Simulation summary

1. FeCoSi in Pnma, #62: DFT (PBEsol) ΔHf -0.45 eV per atom
2. ordered Hf₀.₅Ti₂.₅N₂ in C2/m, #12, (112̄) surface: r2SCAN meta-GGA surface energy σ 1.74 J/m^2